DFT results

When Bi5Ba(100) (space group No. 71) (5.1 Å film) is calculated with WC (remark: doubtful), the N(E) within ~0.2 eV of EF is 0.349 states/eV per atom.
When Al2Ti2Hf(100) (space group No. 127) (7.4 Å film) is calculated with PBEsol, the N(E) within ~0.2 eV of EF is 1.257 states/eV per atom.
We ran PBEsol on CuNiRu2(110) (space group No. 123) (5.4 Å film) and found that its N(E) within ~0.2 eV of EF is 1.599 states/eV per atom.
When ordered W0.25Mo0.75C(100) (space group No. 31) (7.2 Å film) is calculated with PBEsol (remark: doubtful: the k-mesh, or the interpolation on it, may be too coarse), the N(E) within ~0.2 eV of EF is 0.408 states/eV per atom.
When InAgCa2(001) (space group No. 51) (10.5 Å film) is calculated with PBEsol (remark: doubtful), the N(E) within ~0.2 eV of EF is 0.808 states/eV per atom.
We ran LDA on the (11-20) surface of Sc4Ag2ZnGa (space group R-3m) (7.1 Å film) and found that its N(E) within ~0.2 eV of EF is 1.081 states/eV per atom.
When the (11-20) surface of RuRh2Pd (space group R-3m) (8.0 Å film) is calculated with HSE06, the N(E) within ~0.2 eV of EF is 0.807 states/eV per atom.
We ran r2SCAN+SOC on AuPd(100) (space group No. 51) (4.7 Å film) and found that its N(E) within ~0.2 eV of EF is 0.886 states/eV per atom.
We ran HSE06 on Zn3TiZr2 (space group No. 123) and found that its N(E) within ~0.2 eV of EF is 0.210 states/eV per atom.
When Y3PS2 (space group P-3m1) is calculated with OFR2, the N(E) within ~0.2 eV of EF is 0.378 states/eV per atom.
We ran PBEsol on Mo4W2Nb(100) (space group No. 69) (7.9 Å film) and found that its N(E) within ~0.2 eV of EF is 0.916 states/eV per atom.
We ran HSEsol on NiHfP (space group No. 194) and found that its N(E) within ~0.2 eV of EF is 0.374 states/eV per atom.
We ran MVS on SrTaIr (space group P4/nmm) and found that its N(E) within ~0.2 eV of EF is 0.630 states/eV per atom.
When Cu2NiRu(11-20) (space group No. 160) (3.9 Å film) is calculated with HSE06 (remark: doubtful: the cells may be in different spin or electronic states, so their differences needn't come from the stated change), the N(E) within ~0.2 eV of EF is 0.266 states/eV per atom.
When Tl3Ca(111) (space group No. 221) (22.0 Å film) is calculated with HSE06, the N(E) within ~0.2 eV of EF is 0.485 states/eV per atom.
We ran LDA on CrAl8 (space group I4/mmm) and found that its N(E) within ~0.2 eV of EF is 0.553 states/eV per atom, its spin polarization near the Fermi level is -5.02 % and its maximum atom-resolved spin moment is 2.077 Bohr magnetons.
When AlPd8Fe2(001) (space group No. 12) (11.6 Å film) is calculated with PBEsol, the N(E) within ~0.2 eV of EF is 0.771 states/eV per atom, the spin polarization near the Fermi level is -43.31 % and the maximum atom-resolved spin moment is 3.331 Bohr magnetons.
We ran HISS on the (10-10) surface of Cu3Sn2Bi (space group P63/mmc) (3.6 Å film) and found that its N(E) within ~0.2 eV of EF is 0.427 states/eV per atom.
We ran rev-vdW-DF2 on Al4La3Ge2(010) (space group No. 12) (6.5 Å film) and found that its N(E) within ~0.2 eV of EF is 0.705 states/eV per atom.
We ran rVV10 on Bi2U(101) (space group No. 129) (7.9 Å film) (remark: not the ground state; doubtful) and found that its N(E) within ~0.2 eV of EF is 1.403 states/eV per atom, its spin polarization near the Fermi level is 0.66 % and its maximum atom-resolved spin moment is 2.380 Bohr magnetons.
When a (001) slab of AlCu2 (about 11 Å thick) is calculated with LDA, the N(E) within ~0.2 eV of EF is 0.272 states/eV per atom.
We ran HSE06 on Rh6Mg2C(111) (space group No. 225) (4.5 Å film) and found that its N(E) within ~0.2 eV of EF is 0.686 states/eV per atom.
We ran r²SCAN on Pt4Rh4Mo(100) (space group No. 139) (12.2 Å film) and found that its N(E) within ~0.2 eV of EF is 1.178 states/eV per atom.
We ran r²SCAN on Zn7Ta6(10-11) (space group No. 166) (8.5 Å film) and found that its N(E) within ~0.2 eV of EF is 0.863 states/eV per atom.
When the (100) surface of Pd2CuAl (space group I4/mmm) (12.0 Å film) is calculated with rev-vdW-DF2 (remark: doubtful), the N(E) within ~0.2 eV of EF is 0.329 states/eV per atom.
We ran LDA on GaTi(001) (space group No. 141) (19.2 Å film) and found that its N(E) within ~0.2 eV of EF is 0.735 states/eV per atom.
We ran LDA on the (100) surface of In8Al (space group I4/mmm) (15.2 Å film) (remark: doubtful) and found that its N(E) within ~0.2 eV of EF is 0.504 states/eV per atom.
When Bi2Sn4P (space group No. 166) is calculated with r2SCAN+rVV10, the N(E) within ~0.2 eV of EF is 0.429 states/eV per atom.
When Nb5Mo4Ru (space group P4/mmm) is calculated with HSE06, the N(E) within ~0.2 eV of EF is 0.445 states/eV per atom.
When a sheet of HfZrNbS6 (space group P312) (4 layers) is calculated with optB86b-vdW, the N(E) within ~0.2 eV of EF is 0.492 states/eV per atom.
We ran HISS+SOC on the (100) surface of Au2SnBi (space group Pmmn) (6.6 Å film) and found that its N(E) within ~0.2 eV of EF is 0.499 states/eV per atom.
We ran r2SCAN+rVV10+SOC on an isolated sheet of ScSe5 (space group No. 63) (1 layer) (remark: doubtful) and found that its N(E) within ~0.2 eV of EF is 0.303 states/eV per atom.